Simulation summary

Σ17 STGB with boundary plane (530) and tilt axis [001] in cubic-diamond Si; hybrid DFT (HSE06) (remark: from thin grains and few k-points, so it can be tenths of an eV off); computed band gap E_g 1.17 eV; highest occupied eigenvalue relative to the bulk VBM -0.03 eV; lowest unoccupied level relative to the bulk CBM 0.00 eV
free-standing monolayer 1T-SnS2; dielectric-dependent range-separated hybrid r2SCAN; computed band gap, E_g 3.58 eV
the Σ51 (117)[1-10] symmetric tilt grain boundary in diamond-cubic C; hybrid DFT (HSE06) (remark: from thin grains and few k-points, so it can be tenths of an eV off; a lower structure may exist; the cell has a built-in field); computed band gap E_g 5.03 eV; highest occupied eigenvalue relative to the bulk VBM -0.38 eV; lowest unoccupied level relative to the bulk CBM -0.72 eV
the (-203) twin boundary in β-Ga2O3; hybrid DFT (HSE06) (remark: from thin grains and few k-points, so it can be tenths of an eV off; the two grains' band edges are offset, which narrows the gap; may depend on the cell's size); computed band gap E_g 3.39 eV; highest occupied eigenvalue relative to the bulk VBM 0.46 eV; lowest unoccupied level relative to the bulk CBM -0.27 eV